Computed values

Task: estimate the HSE06 hybrid DFT result for Tc_Al in AlN (charge -1, spin 5/2, about C3v symmetry, nucleus: Al with 4 N at 1.89 Å, 5.05 Å from the atom with the most spin) (remark: the isotropic part lacks core polarization).
Answer: principal ²⁷Al hyperfine coupling of smallest magnitude 2.80 MHz, intermediate-magnitude principal component of A(²⁷Al) 2.80 MHz and principal ²⁷Al hyperfine coupling of largest magnitude 3.82 MHz

Task: estimate the HSE06 hybrid DFT result for a H_i-N_O pair in theta-Al2O3 in #12 (charge -1, spin 1/2, on the O site with 3 Al at a mean 1.83 Å, about Cs symmetry, nucleus: Al with 6 O at 1.78 to 2.03 Å, 4.69 Å from the atom with the most spin) (remark: this charge is never the stable one; the isotropic part lacks core polarization).
Answer: principal ²⁷Al hyperfine coupling of smallest magnitude 72.6 MHz, intermediate-magnitude principal component of A(²⁷Al) 72.6 MHz and principal ²⁷Al hyperfine coupling of largest magnitude 80.2 MHz